amorphous HfO2 surface with OH at an areal density of 6.7 nm⁻², N atom (in C12H29N3Ta; bonded to 2 C and Ta; one of 2 alike) of the adsorbed product of the step O-H* + Ta(NtBu)(NEt2)3 → O-Ta(NtBu)(NEt2)2* + HNEt2, surface coverage 0.84 nm⁻² | PBEsol ΔSCF on r2SCAN+rVV10 geometries (remark: not checked against measurements; one small patch, and a learned potential made the glass; the product may have lower forms) | core-level N 1s binding-energy shift (relative to N bonded to 2 C and Ta in gaseous Ta(NtBu)(NEt2)3): -1.06 eV
w-aluminum nitride, Be–Ti defect pair (Be(Al)–Ti(Al)), charge 0, atom: N with 1 Ti at 1.88 Å, 2 Al at 1.89 Å and 1 Be at 1.93 Å, 1.9 Å from the defect | PBEsol ΔSCF on r2SCAN geometries (remark: such values missed their lab check) | core-level N 1s binding-energy shift (relative to the perfect crystal): -0.14 eV